{"formula": "In7P3As4", "sg": "R3", "xc": "r2SCAN", "a-axis length [Å]": 11.26, "length of lattice vector c [Å]": 10.42}
{"formula": "monoclinic Lu2La2Te2SeS", "sg": "P2/m, #10", "xc": "PBEsol", "bulk modulus B0 [GPa]": 73}
{"formula": "MgLa2Sn8", "sg": "P4/mmm", "xc": "r2SCAN", "density of states within about 0.4 eV of the Fermi energy [states/eV per atom]": 0.512}
{"formula": "hexagonal UPt2Sn intermetallic", "sg": "P6_3/mmc, #194", "xc": "PBEsol", "V/N [Å³ per atom]": 21}
{"formula": "trigonal Ga6In2Se7S", "sg": "P3m1, #156", "case": "neutral selenium vacancy defect (v_Se) (site 6 of 7), supercell size: 48 atoms, reference: pure elements", "xc": "mBEEF", "remark": "doubtful: it includes the strain energy of another functional's geometry", "defect formation enthalpy ΔHf [eV]": 2.9}
{"formula": "monoclinic indium scandium oxide (InSc3O6)", "sg": "Cm, #8", "xc": "PBEsol", "E_f [eV per atom]": -3.1}
{"formula": "orthorhombic Al2ZnNiIr2Zr3", "sg": "Amm2, #38", "case": "(010) face, d_slab = 6.1 Å", "xc": "HSE06", "remark": "doubtful: it includes the strain energy of another functional's geometry", "surface formation energy [J/m^2]": 2.3}
{"formula": "rhombohedral Ca2NBr", "sg": "R-3m, #166", "case": "neutral nitrogen vacancy defect (v_N), supercell of 28 atoms", "xc": "PBEsol", "remark": "doubtful", "total spin moment per cell [Bohr magnetons]": 0.006, "largest on-site spin moment [Bohr magnetons]": 0.000}